{"formula": "FeBa₄", "sg": "No. 221", "xc": "DFT-PBEsol", "density of states within about 0.2 eV of the Fermi level [states/eV per atom]": 1.315, "spin polarisation near the Fermi level [%]": -33.77, "shear modulus (Hill average) [GPa]": 9.16, "Young's modulus (Hill average) [GPa]": 20.00, "elastic constant C11 [GPa]": 20.51, "elastic constant C12 [GPa]": 1.97}